{"formula": "vacuum-separated ZrO2 (110) slab containing 8 cation planes and constructed from the tetragonal structure (space group P42/nmc)", "case": "indexed on a 3.6 × 3.6 × 5.2 Å cell, bare", "xc": "r2SCAN+rVV10", "remark": "not checked against measurements; it may have no barrier to the lower form; only metastable", "E − E_min (E_min: lowest energy found for this film) [meV per cation]": 98}